single gas-phase pair of neutral Br and Zr atoms, lowest-lying state found, unrestricted orbitals; scalar-relativistic MP2 (remark: unlike r2SCAN's); net number of unpaired spins (1.2 Å apart) 1; net number of unpaired spins (1.4 Å apart) 1